Computed values

With r2SCAN+U, we obtain for MnHfO4 [P2/c, monoclinic] (evaluated at temperature T = 600 K) a lattice thermal conductivity along the a axis of 2.8 W/(m K), a κL,b of 1.7 W/(m K) and a c-axis phonon thermal conductivity kph of 2.6 W/(m K).
With r²SCAN, we obtain for AgAsO2 [C2, monoclinic] (evaluated at temperature T = 300 K) a lattice thermal conductivity along the a axis of 1.2 W/(m K), a κL,b of 1.3 W/(m K) and a c-axis phonon thermal conductivity kph of 1.3 W/(m K).
With r2SCAN+U, we obtain for Sr4FeRuO8 [Cmmm] (at 600 K) a lattice thermal conductivity κL of 2.1 W/(m K), a kL (no isotope scattering) of 2.1 W/(m K), a lattice contribution to the thermal conductivity with 100 nm grains of 1.9 W/(m K), a lattice thermal diffusivity of 0.75 mm²/s, a constant-volume heat capacity of 2.86 MJ/(m³ K) and a heat-capacity-weighted relative anharmonic linewidth (% of phonon frequency) of 7.8.
With r²SCAN, we obtain for AuSiP [R3m, rhombohedral] (evaluated at temperature T = 600 K) a lattice thermal conductivity along the a axis of 9.1 W/(m K), a κL,b of 9.1 W/(m K) and a c-axis phonon thermal conductivity kph of 11 W/(m K).
With r²SCAN, we obtain for Zn2SeS [P3m1, trigonal] (evaluated at temperature T = 600 K) a lattice thermal conductivity κL of 7.6 W/(m K), a kL (no isotope scattering) of 7.8 W/(m K), a lattice contribution to the thermal conductivity with 100 nm grains of 3.9 W/(m K), a lattice thermal diffusivity of 4.0 mm²/s, a constant-volume heat capacity of 1.92 MJ/(m³ K) and a heat-capacity-weighted relative anharmonic linewidth (% of phonon frequency) of 3.9.
With r²SCAN, we obtain for La4Si2O7S3 [I41/amd, tetragonal] (evaluated at temperature T = 600 K) a lattice thermal conductivity along the a axis of 1.2 W/(m K), a κL,b of 1.2 W/(m K) and a c-axis phonon thermal conductivity kph of 0.86 W/(m K).
With r2SCAN+rVV10, we obtain for Cs2CoFeS4 [Fddd, orthorhombic] (evaluated at temperature T = 300 K) (remark: These force constants put the top of the spectrum at 387 cm⁻¹, where frozen waves give 444, so the fit is doubtful) a lattice thermal conductivity along the a axis of 2.7 W/(m K), a κL,b of 0.81 W/(m K) and a c-axis phonon thermal conductivity kph of 0.41 W/(m K).
Calculations on Ba3ScRhO6 [R-3c, rhombohedral] (evaluated at temperature T = 300 K) with r²SCAN yield a lattice thermal conductivity κL of 6.1 W/(m K), a kL (no isotope scattering) of 6.1 W/(m K), a lattice contribution to the thermal conductivity with 100 nm grains of 4.3 W/(m K), a lattice thermal diffusivity of 2.7 mm²/s, a constant-volume heat capacity of 2.25 MJ/(m³ K) and a heat-capacity-weighted relative anharmonic linewidth (% of phonon frequency) of 1.5.